YScInAl (P4mm), neutral Y-on-In antisite, 32-atom cell; r²SCAN; density of states within about 0.4 eV of the Fermi level: 0.676 states/eV per atom
O1 P1 Ru1 Y1 (#129); PBEsol; density of states within about 0.4 eV of the Fermi level: 0.289 states/eV per atom
Ta2W2S7Te (P1), Nb substituting for Ta (4-fold site), 1 in 4; r²SCAN; density of states within about 0.4 eV of the Fermi level: 0.438 states/eV per atom
MgHf3Pt2 (Pmc21); OFR2; density of states within about 0.4 eV of the Fermi level: 0.631 states/eV per atom
Mo1 Ni4 Pt1 (#216), Cu incorporated on the Ni sublattice (CuNi), 1 out of 16; HSE06; density of states within about 0.4 eV of the Fermi level: 0.562 states/eV per atom
Y3GaO (Cmcm); HSE06; density of states within about 0.4 eV of the Fermi level: 0.537 states/eV per atom
1T-TiS2 (#164), Li incorporated on the Ti sublattice (LiTi), 1 out of 9; rVV10; density of states within about 0.4 eV of the Fermi level: 0.363 states/eV per atom
B2 Cr1 O6 Zn1 (#148), neutral B-site vacancy (VB), supercell of 40 atoms; PBEsol; density of states within about 0.4 eV of the Fermi level: 0.153 states/eV per atom; spin polarisation near the Fermi level: 99.89 %; net spin moment of the cell: 5 μB; largest spin moment on one atom: 1.818 μB
Al1 Ga2 N2 P1 (#156), neutral Ga-site vacancy (VGa) (next to 1 N), supercell of 24 atoms; PBEsol; density of states within about 0.4 eV of the Fermi level: 0.138 states/eV per atom
Ge4 Si3 Sn7 (#8), As incorporated on the Ge sublattice (AsGe) (next to 3 Ge and 1 Sn), 1 out of 12; PBEsol; density of states within about 0.4 eV of the Fermi level: 0.175 states/eV per atom
C4 Si1 Ti2 W1 (#6), neutral W-site vacancy (VW) (site 2 of 2), supercell of 32 atoms; HSE06; density of states within about 0.4 eV of the Fermi level: 0.217 states/eV per atom
Pd9 Ti1 Y2 (#123), neutral Y-site vacancy (VY), supercell of 24 atoms; HSE06; density of states within about 0.4 eV of the Fermi level: 0.391 states/eV per atom